[PBEsol+D3(BJ)] TlPbCsBr6(11-20) surface (P312, trigonal), 3.8 Å thin film (remark: doubtful: it includes the strain energy of another functional's geometry): surface energy = 0.21 J/m²
[mBEEF] InSbTe4(010) surface (C2/m, monoclinic), 8.6 Å thin film (remark: doubtful: it includes the strain energy of another functional's geometry): surface energy = 0.21 J/m²
[r²SCAN] Pd7Sc3(100) surface (C2/m, monoclinic), 21.1 Å thin film: surface energy = 1.52 J/m²
[PET-OMAD-S (machine-learned potential)] AgAuMgSr(11-20) surface (R3m, rhombohedral), 11.7 Å thin film: surface energy = 0.74 J/m²